Simulation summary

## PbZr0.5Sn0.5O3/YScO3 on KTaO3(001)
a dielectric-dependent hybrid + SOC results
remark: this method failed a lab check: barrier for electrons
electron barrier from the first layer into the second: 2.92 eV

## InPSb (Sb fraction 0.3125)/GaAsSb (Sb fraction 0.3125) heterojunction, coherently strained to (001)-oriented InP
HSE06 + SOC results
electron barrier from the first layer into the second: 0.0391 eV
calculated second layer's gap: 0.628 eV

## Ge/ZnMgSe (Zn fraction 0.5625) heterojunction, coherently strained to (110)-oriented Ge
HSE06 + SOC results
remark: this method failed a lab check: barrier for electrons
electron barrier from the first layer into the second: 0.157 eV

## ZnS0.125Se0.875/GaAs on GaAs(110)
HSE06 + SOC results
remark: this method failed a lab check: barrier for electrons
electron barrier from the first layer into the second: -0.0439 eV